compound, space group, case, theory, remark, d_min(Ti–N) at peak stress (neighbor pairs of the unstrained lattice) [angstrom], length of the longest original Ti–N bond at the stress maximum [angstrom]
NTi, No. 225, "under a constant hydrostatic tension of 2 GPa, in shear on (110) along [1-10], other stresses relaxed, stress and strain counted from the hydrostatic state", DFT-r2SCAN, past the first instability in r2SCAN, 2, 2.43